Crystal & Theory & Electrical resistivity at 300 K [micro-ohm cm] & experiment \\
\hline
rock-salt SnSb & DFT-r2SCAN & 10.6 & SnSb (phase not stated): resistivity = 28.4 μΩ cm (298 K) \\